When Sn2Si7C3 [Cm, No. 8] is calculated with PET-OMat-S (machine-learned potential), the ΔEf is 0.4 eV per atom.

We ran HSE06 on platinum-site palladium (PdPt) (site 3 of 3) in CuPt3La4 [Pmm2, No. 25] (1-in-12 replacement) and found that its D(E) averaged from about 0.4 eV below to about 0.4 eV above EF is 0.679 states/eV per atom.

We ran r2SCAN on Zr4SiC2 [Cmcm, No. 63] and found that its calculated band gap Eg is 0.0 eV.

When a (100)-oriented surface of IrFe5 [Cmmm, No. 65] (thickness t = 8.1 Å) is calculated with PBEsol, the average distance from each atom to its closest neighbor is 2.439 angstrom, the slab thickness between the outermost nuclei is 6.025 angstrom and the smallest interatomic separation is 2.417 angstrom.

When RhCu2Zn5 [C2/m] is calculated with r2SCAN, the cell length a is 5.395 angstrom, the b is 5.395 angstrom and the c-axis length is 7.612 angstrom.

We ran PET-OMat-S (machine-learned potential) on BiGa2Ni4ZrHf3Sb [C2, No. 5] and found that its compression modulus is 122 GPa.

When a (110)-oriented surface of InZnAuSc [F-43m, No. 216] (thickness t = 11.7 Å) is calculated with PBEsol, the D(E) averaged from about 0.2 eV below to about 0.2 eV above EF is 0.436 states/eV per atom.

We ran MS-B86bl on Ag substituting for Ge in GeHfO3 [R3m] (1 in 7) and found that its total magnetization of the cell is 1 μ_B and its max. atomic spin moment ms is 0.094 μ_B.